Q: What does r2SCAN meta-GGA give for GeNbO (P-421m)?
A: The E_f is -1.46 eV/atom.

Q: What does r²SCAN+U+rVV10 give for orthorhombic TiBiSiO₅ (Pna2₁) (without spin polarization)?
A: The E_f is -2.61 eV/atom.

Q: What does r2SCAN meta-GGA give for CoZnB (P21/m)?
A: The E_f is -0.17 eV/atom.

Q: What does r2SCAN meta-GGA give for a (110) slab of tetragonal HgCuBa₂O₄ (P4/mmm) (same orientation, cut at a different position) (remark: may be polar)?
A: The surface energy γ is 1.10 J m⁻².

Task: estimate the r²SCAN+rVV10 result for trigonal WTiS₄ (P312).
Answer: magnetization M 0.00 μB/atom

Q: What does r2SCAN meta-GGA give for tetragonal Ru₂SrSb₂ (I4/mmm)?
A: The cell volume per atom is 22.7 Å³/atom.

Q: What does r2SCAN meta-GGA give for a (0001) slab of rhombohedral Ta₃O (R3̄c)?
A: The WF is 4.66 eV.

Task: estimate the r²SCAN+rVV10 result for triclinic Te₄SO₄ (P1) (without spin polarization).
Answer: E_f -0.67 eV/atom

Task: estimate the r2SCAN meta-GGA result for B20 MnSi (P2₁3).
Answer: density 5.83 g/cm³, cohesive energy 4.28 eV/atom and density of states at the Fermi level 0.247 per eV per atom
When MnSi (P213) is measured, the density is 5.9 g/cm³ (given as specific gravity).

Task: estimate the r²SCAN+rVV10 result for YNiTiS5 (Cm) (remark: the magnetic order is undecided).
Answer: largest atom-resolved magnetic moment 0.53 μ_B, volume magnetization μ0M 0.03 T, modulus of the electron spin polarization P(EF) 20 % and energy change from FM to the most stable non-FM ordering 0.0 meV per magnetic atom

Task: estimate the G0W0@r²SCAN result for monoclinic AlO₄N (P2₁) (start: r²SCAN).
Answer: smallest direct quasiparticle gap from G0W0 on top of r2SCAN 7.97 eV and lowest direct bandgap relative to the fundamental bandgap (one-shot GW from r2SCAN) 0.26 eV

Q: What does r²SCAN+rVV10 give for monoclinic Ta₂RuO₇ (Cm)?
A: The E_f is -2.43 eV/atom.

Task: estimate the r2SCAN meta-GGA result for tetragonal AgBBr₄ (I4̄).
Answer: modulus of elasticity in shear 5 GPa and Young modulus 12 GPa

Q: What does r2SCAN meta-GGA give for triclinic InAuBaO₄ (P1̄)?
A: The E_f is -1.60 eV/atom.

Q: What does r2SCAN meta-GGA give for orthorhombic Sc₂B₃N₅ (Imm2)?
A: The E_f is -1.41 eV/atom.

Task: estimate the r2SCAN meta-GGA result for Sr4SiSe2 (P63/mmc).
Answer: cell volume per atom 31.6 Å³/atom